{"compound": "TiPd4Au4", "space_group": "I4/mmm", "method": "r2SCAN", "ρ × λ (worst axis) [×10⁻¹⁶ Ω m²]": 19.4}
{"compound": "EuBi2", "space_group": "I41/amd", "method": "r²SCAN+rVV10", "ρ × λ (worst axis) [×10⁻¹⁶ Ω m²]": 99.1}
{"compound": "Ti4TaRh5", "space_group": "P4/mmm", "method": "r2SCAN", "ρ × λ (worst axis) [×10⁻¹⁶ Ω m²]": 22.1}
{"compound": "CsV2Br8", "space_group": "P-1", "method": "r²SCAN+U+rVV10", "ρ × λ (worst axis) [×10⁻¹⁶ Ω m²]": 513, "spin polarization of the current [%]": 100}